Simulation summary

When Y₁₁Sn₁₀ (I4/mmm) is calculated with DFT (r2SCAN), the elastic stiffness C11 is 114 GPa, the elastic stiffness C12 is 52.2 GPa, the elastic stiffness C13 is 41.2 GPa, the elastic stiffness C33 is 104 GPa, the elastic stiffness C44 is 37.6 GPa and the elastic stiffness C66 is 50.2 GPa.